P at the Σ3 (112)[1-10] symmetric tilt grain boundary (coherent twin) in bcc W, substituting for W, 2.71 solute atoms per nm² by r²SCAN => nearest-neighbour P–W spacing (minimum) 2.54 Å, Bader charge on the phosphorus solute -0.98 e, GB expansion along the plane normal, referenced to the clean GB -0.10 Å